Relaxed structures from a DFT study of interstitial Na at the Zn core of the 30° Shockley partial in ZnTe (F-43m)

They can include metastable forms and reference structures, such as a clean host or a free molecule. Learned potentials proposed many of the starting structures, and made any amorphous part.

The defect in the perfect supercell (NaTe288Zn288, charge +1), relaxed in r2SCAN:
577
Lattice="22.469 -21.184 0 22.469 21.184 0 0 0 17.2967" pbc="T T T"
Te 22.479 -18.531 0.002
Zn 24.979 -17.649 0.001
Te 17.48 -14.997 0.001
Te 24.969 -15.003 0
Zn 19.98 -14.115 0.001
Zn 27.467 -14.124 0
Te 12.482 -11.471 0
Te 19.974 -11.471 0
Te 27.461 -11.476 0
Zn 14.98 -10.589 0
Zn 22.472 -10.59 0
Zn 29.957 -10.601 0.001
Te 14.98 -7.943 0
Te 22.469 -7.943 0
Te 29.953 -7.949 0.001
Zn 9.987 -7.06 -0.001
Zn 17.476 -7.061 0
Zn 24.964 -7.062 0
Zn 32.447 -7.079 0.01
Te 9.987 -4.413 0
Te 17.476 -4.415 -0.001
Te 24.962 -4.413 0
Te 32.433 -4.423 0.003
Te 39.96 -4.424 0.015
Zn 4.999 -3.529 0
Zn 12.484 -3.532 0
Zn 19.971 -3.532 -0.001
Zn 27.453 -3.53 0.002
Te 4.999 -0.882 0
Te 12.484 -0.885 0
Te 19.97 -0.885 -0.001
Te 27.452 -0.882 0
Te 42.475 -0.885 0.021
Zn 0.036 0.007 0.008
Zn 7.497 -0.001 0
Zn 14.98 -0.004 -0.001
Zn 22.463 0 -0.001
Zn 29.937 0.014 0.004
Te 7.492 2.646 0
Te 14.98 2.644 0
Te 22.466 2.648 -0.001
Te 29.95 2.655 0
Te 37.451 2.672 0.003
Zn 9.99 3.525 0
Zn 17.476 3.524 -0.001
Zn 24.959 3.534 0
Zn 32.435 3.548 0.003
Zn 39.96 3.546 0.01
Te 9.986 6.173 0
Te 17.477 6.173 0
Te 24.963 6.181 -0.001
Te 32.452 6.189 0
Zn 12.484 7.048 0
Zn 19.972 7.056 0
Zn 27.456 7.066 0
Zn 34.949 7.07 0.002
Te 12.483 9.698 0.001
Te 19.974 9.706 0
Te 27.461 9.712 -0.001
Zn 14.985 10.556 0.008
Zn 22.47 10.589 -0.001
Zn 29.956 10.597 -0.001
Te 14.993 13.21 0.021
Te 22.472 13.239 0
Te 29.959 13.243 -0.001
Zn 17.49 14.104 0
Zn 24.97 14.123 -0.001
Te 24.97 16.771 0
Zn 19.995 17.647 0
Zn 34.918 -3.575 0.053
Te 34.883 -0.833 0.116
Zn 37.481 0.047 0.052
Zn 21.234 -17.647 2.163
Te 21.224 -15.002 2.163
Te 28.713 -15.006 2.162
Zn 16.23 -14.115 2.165
Zn 23.723 -14.12 2.162
Te 16.229 -11.471 2.162
Te 23.718 -11.474 2.162
Te 31.207 -11.478 2.162
Zn 11.233 -10.587 2.162
Zn 18.726 -10.589 2.163
Zn 26.214 -10.594 2.163
Te 33.701 -7.952 2.166
Te 11.235 -7.942 2.161
Te 18.724 -7.943 2.162
Te 26.211 -7.945 2.162
Zn 13.732 -7.061 2.162
Zn 21.22 -7.061 2.162
Zn 28.705 -7.066 2.164
Zn 36.194 -7.081 2.171
Te 6.243 -4.412 2.162
Te 13.732 -4.414 2.161
Te 21.219 -4.414 2.161
Te 28.701 -4.415 2.164
Te 36.208 -4.424 2.179
Zn 8.741 -3.531 2.162
Zn 16.228 -3.532 2.162
Zn 23.712 -3.53 2.162
Zn 31.192 -3.537 2.176
Zn 38.705 -3.536 2.172
Te 1.264 -0.883 2.169
Te 8.741 -0.884 2.162
Te 16.227 -0.885 2.161
Te 23.711 -0.883 2.161
Te 31.169 -0.884 2.174
Te 38.711 -0.886 2.179
Zn 3.761 0.003 2.165
Zn 11.238 -0.003 2.162
Zn 18.722 -0.003 2.161
Zn 26.201 0.004 2.163
Zn 41.21 0.013 2.172
Te 3.751 2.649 2.163
Te 11.236 2.645 2.162
Te 18.724 2.645 2.161
Te 26.208 2.65 2.162
Te 33.693 2.685 2.174
Te 41.2 2.654 2.166
Zn 6.248 3.53 2.162
Zn 13.732 3.523 2.162
Zn 21.217 3.529 2.161
Zn 28.698 3.539 2.165
Zn 36.201 3.547 2.176
Te 13.732 6.173 2.163
Te 21.22 6.177 2.161
Te 28.706 6.184 2.162
Te 36.2 6.188 2.164
Zn 16.23 7.046 2.164
Zn 8.74 7.056 2.162
Zn 23.714 7.062 2.161
Zn 31.199 7.072 2.163
Te 16.233 9.695 2.169
Te 23.717 9.71 2.161
Te 31.205 9.716 2.161
Zn 11.234 10.578 2.163
Zn 18.728 10.582 2.163
Zn 26.213 10.594 2.161
Te 18.729 13.234 2.166
Te 26.215 13.241 2.161
Zn 21.227 14.119 2.163
Zn 28.712 14.125 2.161
Te 21.228 16.769 2.165
Zn 23.728 17.654 2.163
Zn 33.61 0.067 2.304
Te 22.474 -18.534 4.325
Zn 24.973 -17.651 4.324
Te 17.478 -15.001 4.325
Te 24.968 -15.004 4.324
Zn 19.977 -14.118 4.325
Zn 27.465 -14.124 4.324
Te 12.483 -11.469 4.324
Te 19.973 -11.473 4.324
Te 27.462 -11.476 4.324
Zn 14.98 -10.588 4.324
Zn 22.47 -10.592 4.324
Zn 29.958 -10.597 4.324
Te 14.98 -7.943 4.324
Te 22.468 -7.945 4.324
Te 29.956 -7.947 4.324
Zn 9.987 -7.059 4.324
Zn 17.476 -7.061 4.324
Zn 24.962 -7.063 4.324
Zn 32.449 -7.07 4.328
Te 9.988 -4.413 4.324
Te 17.475 -4.415 4.324
Te 24.96 -4.415 4.324
Te 32.45 -4.417 4.328
Te 39.95 -4.417 4.327
Zn 4.999 -3.53 4.324
Zn 12.485 -3.532 4.324
Zn 19.97 -3.532 4.323
Zn 27.451 -3.531 4.327
Zn 34.939 -3.538 4.334
Te 5.001 -0.883 4.326
Te 12.485 -0.885 4.324
Te 19.969 -0.885 4.323
Te 27.443 -0.883 4.328
Te 34.956 -0.885 4.346
Te 42.45 -0.882 4.327
Zn 0.012 0.004 4.326
Zn 7.497 0 4.325
Zn 14.98 -0.004 4.324
Zn 22.461 0 4.322
Zn 29.926 0.01 4.339
Zn 37.451 0.015 4.334
Te 7.493 2.647 4.324
Te 14.98 2.644 4.324
Te 22.465 2.647 4.323
Te 29.949 2.655 4.327
Te 37.45 2.655 4.328
Zn 9.99 3.527 4.324
Zn 17.476 3.523 4.324
Zn 24.957 3.534 4.323
Zn 39.951 3.54 4.328
Zn 32.435 3.558 4.339
Te 9.988 6.176 4.324
Te 17.478 6.172 4.326
Te 24.962 6.181 4.323
Te 32.449 6.197 4.328
Zn 12.484 7.053 4.324
Zn 19.973 7.057 4.324
Zn 27.456 7.067 4.323
Zn 34.949 7.072 4.327
Te 12.483 9.704 4.324
Te 19.975 9.706 4.325
Te 27.461 9.713 4.323
Zn 14.98 10.58 4.326
Zn 22.471 10.59 4.324
Zn 29.955 10.599 4.322
Te 14.982 13.233 4.327
Te 22.472 13.239 4.325
Te 29.959 13.244 4.323
Zn 17.479 14.115 4.325
Zn 24.969 14.122 4.324
Te 24.97 16.77 4.325
Zn 19.981 17.654 4.325
Zn 21.229 -17.648 6.486
Te 21.223 -15.003 6.486
Te 28.712 -15.006 6.486
Zn 16.229 -14.116 6.486
Zn 23.721 -14.121 6.486
Te 16.228 -11.472 6.486
Te 23.718 -11.474 6.486
Te 31.207 -11.478 6.486
Zn 11.233 -10.586 6.486
Zn 18.725 -10.59 6.486
Zn 26.214 -10.594 6.486
Te 11.235 -7.941 6.486
Te 18.724 -7.944 6.486
Te 26.212 -7.945 6.486
Te 33.703 -7.949 6.486
Zn 13.732 -7.06 6.486
Zn 21.219 -7.062 6.486
Zn 28.705 -7.064 6.486
Zn 36.198 -7.071 6.486
Te 6.244 -4.413 6.486
Te 13.732 -4.414 6.486
Te 21.217 -4.415 6.486
Te 28.705 -4.414 6.486
Te 36.202 -4.418 6.486
Zn 8.742 -3.531 6.486
Zn 16.228 -3.532 6.486
Zn 23.71 -3.532 6.486
Zn 31.194 -3.528 6.486
Zn 38.698 -3.531 6.485
Te 1.255 -0.882 6.486
Te 8.743 -0.884 6.486
Te 16.227 -0.885 6.486
Te 23.705 -0.884 6.486
Te 31.196 -0.88 6.486
Te 38.702 -0.882 6.486
Zn 3.753 0.002 6.486
Zn 11.239 -0.002 6.486
Zn 18.722 -0.004 6.486
Zn 26.192 0.005 6.486
Zn 33.685 0.013 6.486
Zn 41.201 0.006 6.486
Te 3.749 2.649 6.486
Te 11.237 2.646 6.486
Te 18.724 2.643 6.486
Te 26.205 2.651 6.486
Te 33.697 2.657 6.486
Te 41.198 2.651 6.486
Zn 6.247 3.53 6.486
Zn 13.733 3.525 6.486
Zn 21.218 3.529 6.486
Zn 28.695 3.541 6.486
Zn 36.193 3.543 6.486
Te 13.732 6.175 6.486
Te 21.221 6.177 6.486
Te 28.705 6.186 6.486
Te 36.199 6.185 6.486
Zn 8.74 7.057 6.486
Zn 16.229 7.053 6.486
Zn 23.715 7.062 6.486
Zn 31.195 7.08 6.486
Te 16.23 9.703 6.486
Te 23.718 9.709 6.486
Te 31.203 9.722 6.486
Zn 11.233 10.583 6.486
Zn 18.726 10.585 6.486
Zn 26.214 10.594 6.486
Te 18.727 13.236 6.486
Te 26.215 13.241 6.486
Zn 21.225 14.12 6.486
Zn 28.712 14.125 6.486
Te 21.225 16.77 6.486
Zn 23.725 17.654 6.486
Te 22.474 -18.534 8.647
Zn 24.973 -17.651 8.648
Te 17.478 -15.001 8.648
Te 24.968 -15.004 8.648
Zn 19.977 -14.119 8.647
Zn 27.465 -14.124 8.647
Te 12.483 -11.469 8.648
Te 19.973 -11.473 8.648
Te 27.462 -11.476 8.648
Zn 14.98 -10.588 8.648
Zn 22.47 -10.592 8.647
Zn 29.958 -10.597 8.647
Te 14.98 -7.943 8.648
Te 22.468 -7.945 8.648
Te 29.956 -7.947 8.647
Zn 9.987 -7.059 8.648
Zn 17.476 -7.061 8.648
Zn 24.962 -7.063 8.647
Zn 32.449 -7.07 8.644
Te 9.988 -4.413 8.648
Te 17.475 -4.415 8.648
Te 24.96 -4.415 8.648
Te 32.45 -4.417 8.644
Te 39.951 -4.417 8.643
Zn 4.999 -3.53 8.647
Zn 12.485 -3.532 8.648
Zn 19.97 -3.532 8.648
Zn 27.451 -3.531 8.645
Zn 34.939 -3.538 8.637
Te 5.001 -0.883 8.646
Te 12.485 -0.885 8.648
Te 19.969 -0.885 8.649
Te 27.443 -0.883 8.644
Te 34.956 -0.886 8.626
Te 42.45 -0.883 8.645
Zn 0.012 0.004 8.646
Zn 7.497 0 8.647
Zn 14.98 -0.004 8.648
Zn 22.461 0 8.649
Zn 29.926 0.01 8.634
Zn 37.452 0.014 8.638
Te 7.493 2.647 8.647
Te 14.98 2.644 8.647
Te 22.465 2.648 8.649
Te 29.949 2.655 8.645
Te 37.451 2.655 8.644
Zn 9.99 3.527 8.647
Zn 17.476 3.523 8.647
Zn 24.957 3.534 8.648
Zn 39.951 3.54 8.644
Zn 32.435 3.558 8.633
Te 9.988 6.176 8.647
Te 17.478 6.171 8.645
Te 24.962 6.181 8.649
Te 32.449 6.197 8.644
Zn 12.484 7.053 8.647
Zn 19.973 7.057 8.647
Zn 27.456 7.067 8.648
Zn 34.948 7.072 8.646
Te 12.483 9.704 8.647
Te 19.975 9.706 8.646
Te 27.461 9.713 8.649
Zn 14.98 10.579 8.646
Zn 22.471 10.59 8.647
Zn 29.955 10.599 8.649
Te 14.982 13.232 8.644
Te 22.472 13.239 8.647
Te 29.959 13.244 8.649
Zn 17.479 14.115 8.646
Zn 24.969 14.122 8.647
Te 24.97 16.77 8.646
Zn 19.981 17.653 8.646
Zn 33.61 0.066 10.669
Zn 21.233 -17.647 10.809
Te 21.224 -15.002 10.809
Te 28.713 -15.006 10.809
Zn 16.23 -14.115 10.808
Zn 23.723 -14.12 10.809
Te 16.229 -11.471 10.81
Te 23.718 -11.474 10.809
Te 31.206 -11.478 10.809
Zn 11.233 -10.587 10.81
Zn 18.726 -10.589 10.809
Zn 26.214 -10.594 10.809
Te 33.701 -7.952 10.806
Te 11.235 -7.942 10.81
Te 18.724 -7.943 10.81
Te 26.211 -7.945 10.809
Zn 13.732 -7.061 10.81
Zn 21.22 -7.061 10.81
Zn 28.705 -7.066 10.807
Zn 36.194 -7.082 10.8
Te 6.243 -4.412 10.81
Te 13.732 -4.414 10.81
Te 21.219 -4.415 10.81
Te 28.702 -4.415 10.808
Te 36.209 -4.425 10.793
Zn 8.741 -3.531 10.81
Zn 16.228 -3.532 10.81
Zn 23.712 -3.531 10.809
Zn 31.192 -3.537 10.797
Zn 38.705 -3.536 10.798
Te 1.264 -0.883 10.803
Te 8.741 -0.884 10.81
Te 16.227 -0.885 10.81
Te 23.711 -0.883 10.811
Te 31.169 -0.884 10.799
Te 38.711 -0.886 10.793
Zn 3.761 0.003 10.807
Zn 11.238 -0.003 10.81
Zn 18.722 -0.003 10.811
Zn 26.201 0.004 10.809
Zn 41.211 0.013 10.8
Te 3.751 2.649 10.809
Te 11.236 2.645 10.809
Te 18.723 2.644 10.81
Te 26.208 2.65 10.81
Te 33.693 2.685 10.798
Te 41.2 2.654 10.806
Zn 6.248 3.53 10.809
Zn 13.732 3.523 10.809
Zn 21.217 3.529 10.81
Zn 28.698 3.539 10.806
Zn 36.201 3.547 10.797
Te 13.732 6.172 10.809
Te 21.22 6.177 10.81
Te 28.706 6.184 10.81
Te 36.2 6.187 10.808
Zn 16.23 7.045 10.807
Zn 8.74 7.056 10.809
Zn 23.714 7.062 10.81
Zn 31.199 7.072 10.809
Te 16.233 9.695 10.802
Te 23.717 9.71 10.81
Te 31.205 9.716 10.811
Zn 11.234 10.578 10.809
Zn 18.728 10.582 10.808
Zn 26.213 10.594 10.81
Te 18.729 13.234 10.806
Te 26.215 13.241 10.81
Zn 21.227 14.119 10.809
Zn 28.712 14.125 10.811
Te 21.228 16.769 10.806
Zn 23.728 17.653 10.808
Zn 34.92 -3.576 12.919
Te 34.884 -0.834 12.856
Zn 37.482 0.047 12.919
Te 22.479 -18.531 12.97
Zn 24.978 -17.649 12.971
Te 17.48 -14.997 12.972
Te 24.969 -15.003 12.971
Zn 19.98 -14.115 12.971
Zn 27.467 -14.124 12.971
Te 12.483 -11.471 12.972
Te 19.974 -11.471 12.972
Te 27.461 -11.476 12.971
Zn 14.98 -10.589 12.972
Zn 22.471 -10.59 12.971
Zn 29.957 -10.601 12.97
Te 14.98 -7.943 12.972
Te 22.469 -7.943 12.972
Te 29.953 -7.949 12.971
Zn 9.987 -7.06 12.972
Zn 17.476 -7.061 12.972
Zn 24.964 -7.062 12.971
Zn 32.447 -7.079 12.962
Te 9.987 -4.413 12.972
Te 17.476 -4.415 12.972
Te 24.962 -4.414 12.972
Te 32.434 -4.423 12.969
Te 39.96 -4.424 12.956
Zn 4.999 -3.529 12.972
Zn 12.484 -3.532 12.972
Zn 19.971 -3.532 12.972
Zn 27.453 -3.53 12.97
Te 4.999 -0.882 12.971
Te 12.484 -0.885 12.972
Te 19.97 -0.885 12.972
Te 27.452 -0.882 12.972
Te 42.475 -0.885 12.95
Zn 0.036 0.007 12.964
Zn 7.497 -0.001 12.972
Zn 14.98 -0.004 12.972
Zn 22.463 0 12.972
Zn 29.936 0.014 12.969
Te 7.492 2.646 12.972
Te 14.98 2.644 12.972
Te 22.466 2.648 12.972
Te 29.949 2.655 12.971
Te 37.451 2.672 12.97
Zn 9.99 3.525 12.972
Zn 17.476 3.524 12.972
Zn 24.958 3.534 12.972
Zn 32.435 3.548 12.969
Zn 39.96 3.546 12.962
Te 9.986 6.173 12.971
Te 17.477 6.173 12.971
Te 24.963 6.18 12.972
Te 32.452 6.189 12.972
Zn 12.483 7.047 12.971
Zn 19.972 7.056 12.972
Zn 27.456 7.066 12.972
Zn 34.949 7.07 12.97
Te 12.482 9.698 12.97
Te 19.974 9.706 12.971
Te 27.461 9.712 12.972
Zn 14.985 10.556 12.964
Zn 22.47 10.589 12.972
Zn 29.956 10.597 12.972
Te 14.993 13.209 12.951
Te 22.472 13.239 12.971
Te 29.959 13.243 12.972
Zn 17.49 14.104 12.971
Zn 24.97 14.123 12.972
Te 24.97 16.771 12.972
Zn 19.995 17.647 12.972
Zn 21.251 -17.631 15.134
Te 21.23 -14.991 15.134
Te 28.709 -15.009 15.134
Zn 16.232 -14.115 15.135
Zn 23.729 -14.114 15.134
Te 16.229 -11.472 15.134
Te 23.72 -11.469 15.134
Te 31.198 -11.487 15.134
Zn 11.233 -10.588 15.134
Zn 18.727 -10.589 15.134
Zn 26.217 -10.592 15.134
Te 33.678 -7.974 15.134
Te 11.235 -7.943 15.134
Te 18.724 -7.943 15.134
Te 26.213 -7.943 15.134
Zn 36.2 -7.251 15.134
Zn 13.732 -7.061 15.134
Zn 21.221 -7.061 15.134
Zn 28.707 -7.066 15.134
Te 36.201 -4.561 15.134
Te 6.243 -4.412 15.134
Te 13.732 -4.414 15.134
Te 21.219 -4.414 15.134
Te 28.703 -4.415 15.134
Zn 38.761 -3.577 15.133
Zn 8.741 -3.531 15.134
Zn 16.228 -3.532 15.134
Zn 23.713 -3.531 15.134
Zn 31.19 -3.535 15.134
Na 36.203 -1.767 15.135
Te 1.259 -0.881 15.134
Te 8.741 -0.884 15.134
Te 16.227 -0.885 15.134
Te 23.712 -0.883 15.134
Te 31.183 -0.885 15.134
Te 38.836 -0.834 15.134
Zn 3.758 0.002 15.134
Zn 11.238 -0.003 15.134
Zn 18.722 -0.003 15.134
Zn 26.203 0.004 15.134
Zn 33.639 0.047 15.133
Zn 41.372 0.064 15.134
Te 3.749 2.648 15.134
Te 11.236 2.645 15.134
Te 18.724 2.644 15.134
Te 26.208 2.65 15.134
Te 33.698 2.673 15.134
Te 41.213 2.682 15.135
Zn 6.247 3.527 15.134
Zn 13.732 3.523 15.134
Zn 21.218 3.529 15.134
Zn 28.697 3.54 15.134
Zn 36.199 3.55 15.135
Te 13.732 6.173 15.134
Te 21.22 6.177 15.134
Te 28.707 6.184 15.134
Te 36.2 6.188 15.134
Zn 8.737 7.048 15.134
Zn 16.229 7.047 15.134
Zn 23.714 7.062 15.134
Zn 31.2 7.071 15.134
Te 16.23 9.698 15.134
Te 23.717 9.71 15.134
Te 31.205 9.714 15.134
Zn 11.225 10.556 15.134
Zn 18.726 10.579 15.134
Zn 26.213 10.594 15.134
Te 18.73 13.233 15.134
Te 26.215 13.241 15.134
Zn 21.23 14.116 15.134
Zn 28.712 14.125 15.134
Te 21.23 16.768 15.134
Zn 23.73 17.655 15.134
